Computed values

hydrogenated amorphous Si network (H12Si108) in which 10% of the atoms are H, reaction Si-H + H2S → Si-SH + H2 of one molecule with one Si-H bond, one 1.5-Å bond chosen because its product lies low, the Si under attack bonded to 1 H and 3 Si, the departing H to 1 Si by r2SCAN+rVV10 (remark: not checked against measurements; a learned potential made the glass; other bonds change too; some cells of the glass have a lower form) → reactant complex energy with respect to the isolated molecule and the empty glass -0.33 eV
MgAl2O4 in the amorphous state, reaction Al-O + HF → Al-F + H-O of one molecule with one Al-O bond, for one 1.76 Å Al–O bond chosen for a low-energy transition state, attacked Al bonded to 4 O, leaving O bonded to 2 Al and 1 Mg at 109° and 151° to that bond by PBE0-D3(BJ) on r2SCAN+rVV10 geometries (remark: not checked against measurements; a learned potential made the glass; other bonds change too; the search is unsure in glasses with a metal) → reactant complex energy with respect to the isolated molecule and the empty glass -0.48 eV
amorphous Zn2SiO4, reaction Zn-O + H2 → Zn-H + H-O of one molecule with one Zn-O bond, at one 3.36 Å bond picked for a low transition state, with the attacked Zn bonded to 3 O, and the leaving O to 1 Si and 2 Zn at angles of 65°, 113° and 139° to the bond by r2SCAN+rVV10 (remark: not checked against measurements; a learned potential made the glass; other bonds change too; the search is unsure in glasses with a metal; counted from a lower form of the glass) → reactant complex energy with respect to the isolated molecule and the empty glass -0.28 eV
BPSG (Si28B6P4O75 model, Si:B:P = 14:3:2), reaction Si-O + HCl → Si-Cl + H-O of one molecule with one Si-O bond, one representative site, d(Si–O) = 1.61 Å, ∠Si–O–Si = 150°, attacked Si bound to 4 O, leaving O to 2 Si by rev-vdW-DF2 on r2SCAN+rVV10 geometries (remark: not checked against measurements; the glass is a bond-switching model) → reactant complex energy with respect to the isolated molecule and the empty glass -0.33 eV
GeSe in the amorphous state, reaction Ge-Ge + HF → Ge-F + H-Ge of one molecule with one Ge-Ge bond, d(Ge–Ge) = 2.62 Å, site selected for a low-lying TS, attacked Ge (2 Se + 2 Ge), leaving Ge (1 Se + 2 Ge, at 81° and 101° to the bond) by r2SCAN on r2SCAN+rVV10 geometries (remark: not checked against measurements; a learned potential made the glass) → reactant complex energy with respect to the isolated molecule and the empty glass 0.37 eV
SnO2 in the amorphous state, reaction Sn-O + H2O → Sn-OH + H-O of one molecule with one Sn-O bond, bond selected as typical, Sn–O distance 2.05 Å, first shell of 6 O for the attacked Sn and 3 Sn for the leaving O, Sn–O–Sn angles involving the bond 102°, 130° by r2SCAN+rVV10 (remark: not checked against measurements; a learned potential made the glass; other bonds change too; the search is unsure in glasses with a metal; includes a lasting rearrangement of the glass) → reactant complex energy with respect to the isolated molecule and the empty glass 1.32 eV
Hf2Si2O5N2 in the amorphous state, reaction Hf-O + NH3 → Hf-NH2 + H-O of one molecule with one Hf-O bond, scission of one 1.96 Å bond chosen for its low-energy product, with 6 O around the attacked hafnium and 2 Hf subtending 147° at the leaving oxygen by rev-vdW-DF2 on r2SCAN+rVV10 geometries (remark: not checked against measurements; a learned potential made the glass; other bonds change too; the search is unsure in glasses with a metal) → reactant complex energy with respect to the isolated molecule and the empty glass -1.25 eV
amorphous HfSiO4, reaction Si-O + HCl → Si-Cl + H-O of one molecule with one Si-O bond, at one 1.65 Å bond picked as typical, with the attacked Si bonded to 4 O, and the leaving O to 1 Si and 2 Hf at angles of 125° and 137° to the bond by rev-vdW-DF2 on r2SCAN+rVV10 geometries (remark: not checked against measurements; a learned potential made the glass; the search is unsure in glasses with a metal) → reactant complex energy with respect to the isolated molecule and the empty glass 1.16 eV
amorphous La2Si2O7, reaction La-O + NH3 → La-NH2 + H-O of one molecule with one La-O bond, at one 2.68 Å bond picked as typical, with the attacked La bonded to 7 O, and the leaving O to 1 Si and 3 La at angles of 88°, 102° and 105° to the bond by r2SCAN+rVV10 (remark: not checked against measurements; a learned potential made the glass; other bonds change too; the search is unsure in glasses with a metal; includes a lasting rearrangement of the glass) → reactant complex energy with respect to the isolated molecule and the empty glass 0.92 eV
Si4O5N2 in the amorphous state, reaction Si-O + HCl → Si-Cl + H-O of one molecule with one Si-O bond, representative scissile bond of 1.64 Å, attacked Si center bearing 3 O and 1 N, departing O 2-fold coordinated by Si with a bond angle of 117° by rev-vdW-DF2 on r2SCAN+rVV10 geometries (remark: not checked against measurements; a learned potential made the glass) → reactant complex energy with respect to the isolated molecule and the empty glass 0.99 eV
GeSe2 in the amorphous state, reaction Ge-Se + HF → Ge-F + H-Se of one molecule with one Ge-Se bond, one scissile bond of 2.44 Å selected for a low-lying transition state, with 2 Se around the target Ge and 2 Ge around the leaving Se, whose other bond is at 94° to it by PBE0-D3(BJ) on r2SCAN+rVV10 geometries (remark: not checked against measurements; a learned potential made the glass) → reactant complex energy with respect to the isolated molecule and the empty glass -0.36 eV
GeO2 in the amorphous state, reaction Ge-O + NH3 → Ge-NH2 + H-O of one molecule with one Ge-O bond, one scissile bond of 1.75 Å selected for a low-lying transition state, with 4 O around the target Ge and 2 Ge around the leaving O, whose other bond is at 160° to it by PBE0-D3(BJ) on r2SCAN+rVV10 geometries (remark: not checked against measurements; a learned potential made the glass) → reactant complex energy with respect to the isolated molecule and the empty glass -1.07 eV
amorphous SiOCN with 11% H (modelled as Si40O40N18C10H14), reaction Si-C + CH3OH → Si-OCH3 + H-C of one molecule with one Si-C bond, at one 1.84 Å bond picked as typical, with the attacked Si bonded to 1 O and 3 C, and the leaving C to 2 H and 2 Si at angles of 105°, 109° and 114° to the bond by r2SCAN+rVV10 (remark: not checked against measurements; the glass is a bond-switching model) → reactant complex energy with respect to the isolated molecule and the empty glass -0.81 eV
borosilicate glass with a 4:15 molar ratio of boron to silicon (model composition Si30B8O72), reaction Si-O + NH3 → Si-NH2 + H-O of one molecule with one Si-O bond, at one 1.63 Å bond picked for a low transition state and for a low product, with the attacked Si bonded to 4 O, and the leaving O to 1 B and 1 Si at an angle of 137° to the bond by rev-vdW-DF2 on r2SCAN+rVV10 geometries (remark: not checked against measurements; the glass is a bond-switching model) → reactant complex energy with respect to the isolated molecule and the empty glass -0.20 eV
organosilicate glass (SiCOH) with one methyl group to three Si (modelled as Si30C10O55H30), reaction Si-O + HBr → Si-Br + H-O of one molecule with one Si-O bond, at one 1.63 Å bond picked for a low product, with the attacked Si bonded to 3 O and 1 C, and the leaving O to 2 Si at an angle of 151° to the bond by rev-vdW-DF2 on r2SCAN+rVV10 geometries (remark: not checked against measurements; the glass is a bond-switching model) → reactant complex energy with respect to the isolated molecule and the empty glass 0.11 eV
silicon-rich amorphous SiN:H containing 13 at.% hydrogen (modeled as Si52N56H16), reaction Si-N + HCl → Si-Cl + H-N of one molecule with one Si-N bond, bond selected as typical, Si–N distance 1.71 Å, first shell of 4 N for the attacked Si and 3 Si for the leaving N, Si–N–Si angles involving the bond 105°, 117° by r2SCAN on r2SCAN+rVV10 geometries (remark: not checked against measurements; the glass is a bond-switching model) → reactant complex energy with respect to the isolated molecule and the empty glass 0.26 eV
amorphous GeS2, reaction Ge-S + H2 → Ge-H + H-S of one molecule with one Ge-S bond, at one 2.22 Å bond picked as typical, with the attacked Ge bonded to 4 S, and the leaving S to 2 Ge at an angle of 106° to the bond by r2SCAN+rVV10 (remark: not checked against measurements; a learned potential made the glass) → reactant complex energy with respect to the isolated molecule and the empty glass -0.08 eV
amorphous Al3O3N, reaction Al-O + NH3 → Al-NH2 + H-O of one molecule with one Al-O bond, at one 1.98 Å bond picked for a low transition state, with the attacked Al bonded to 4 O and 1 N, and the leaving O to 3 Al at angles of 89° and 138° to the bond by rev-vdW-DF2 on r2SCAN+rVV10 geometries (remark: not checked against measurements; a learned potential made the glass; other bonds change too; the search is unsure in glasses with a metal) → reactant complex energy with respect to the isolated molecule and the empty glass 0.67 eV
Nb2O5 in the amorphous state, reaction Nb-O + H2 → Nb-H + H-O of one molecule with one Nb-O bond, one representative site, d(Nb–O) = 1.89 Å, ∠Nb–O–Nb = 139°, attacked Nb bound to 7 O, leaving O to 2 Nb by r2SCAN+rVV10 (remark: not checked against measurements; a learned potential made the glass; the search is unsure in glasses with a metal) → reactant complex energy with respect to the isolated molecule and the empty glass 0.03 eV
amorphous SiO2 with one OH group to six Si (modelled as Si36O75H6), reaction Si-O + HBr → Si-Br + H-O of one molecule with one Si-O bond, at one 1.59 Å bond picked as typical, with the attacked Si bonded to 4 O, and the leaving O to 2 Si at an angle of 172° to the bond by rev-vdW-DF2 on r2SCAN+rVV10 geometries (remark: not checked against measurements; the glass is a bond-switching model) → reactant complex energy with respect to the isolated molecule and the empty glass 0.59 eV
Ga2O3 in the amorphous state, reaction Ga-O + NH3 → Ga-NH2 + H-O of one molecule with one Ga-O bond, bond selected as typical, Ga–O distance 1.88 Å, first shell of 4 O for the attacked Ga and 3 Ga for the leaving O, Ga–O–Ga angles involving the bond 123°, 136° by r2SCAN on r2SCAN+rVV10 geometries (remark: not checked against measurements; a learned potential made the glass; other bonds change too; the search is unsure in glasses with a metal) → reactant complex energy with respect to the isolated molecule and the empty glass 0.80 eV
carbon-doped oxide (SiCOH) with one CH3 per Si (amorphous Si22C22O33H66 model), reaction Si-CH3 + CH3OH → Si-OCH3 + CH4 of one molecule with one Si-CH3 bond, for one representative 1.86 Å Si–C bond, attacked Si coordinated by 2 O and 2 C, leaving C by 3 H and 1 Si, at 110°, 111° and 112° to the breaking bond by rev-vdW-DF2 on r2SCAN+rVV10 geometries (remark: not checked against measurements; the glass is a bond-switching model) → reactant complex energy with respect to the isolated molecule and the empty glass -0.24 eV
amorphous Na2Si2O5, reaction Na-O + H2 → Na-H + H-O of one molecule with one Na-O bond, at one 2.34 Å bond picked for a low transition state and for a low product, with the attacked Na bonded to 4 O, and the leaving O to 1 Si and 3 Na at angles of 101°, 104° and 135° to the bond by rev-vdW-DF2 on r2SCAN+rVV10 geometries (remark: not checked against measurements; a learned potential made the glass; the search is unsure in glasses with a metal) → reactant complex energy with respect to the isolated molecule and the empty glass -0.09 eV
Zr2Al2O7 in the amorphous state, reaction Zr-O + NH3 → Zr-NH2 + H-O of one molecule with one Zr-O bond, at one representative 2.02 Å Zr–O bond, attacked Zr coordinated by 7 O, leaving O by 1 Al and 2 Zr at 106° and 121° to that bond by PBE0-D3(BJ) on r2SCAN+rVV10 geometries (remark: not checked against measurements; a learned potential made the glass; other bonds change too; the search is unsure in glasses with a metal; includes a lasting rearrangement of the glass) → reactant complex energy with respect to the isolated molecule and the empty glass 2.57 eV